Computed values

| crystal | space group | system | functional | remark | isotropic hyperfine constant a(²⁹Si) [MHz] | ²⁹Si dipolar hyperfine coupling T (A∥ = a_iso + 2T) [MHz] |
|---|---|---|---|---|---|---|
| diamond cubic silicon | Fd-3m, no. 227 | Mo interstitial defect (Mo_i), charge +1, spin 1/2, about C3v symmetry, nucleus: Si with 4 Si at 2.34 to 2.46 Å and 1 Mo at 2.44 Å, 2.44 Å from the atom with the most spin, mean of 3 alike | PBEsol on HSE06 geometries | sensitive to the k-mesh; the isotropic part lacks core polarization | -0.37 | -1.54 |
| 4H-SiC | P63mc | Mg on Si's site, 4H polytype, charge +1, spin 3/2, on the quasi-cubic site of Si, about C3v symmetry, nucleus: Si with 4 C at 1.88 to 1.89 Å, 2.93 Å from the atom with the most spin | PBEsol on HSE06 geometries | the isotropic part lacks core polarization | -1.00 | -0.13 |
| β-silicon nitride | P63/m, no. 176 | Y atom occupying a Si lattice site (Y_Si), charge 0, spin 1/2, about Cs symmetry, nucleus: Si with 4 N at 1.73 to 1.75 Å, 3.32 Å from the atom with the most spin, mean of 4 alike | PBEsol on HSE06 geometries | the isotropic part lacks core polarization | 4.06 | -0.36 |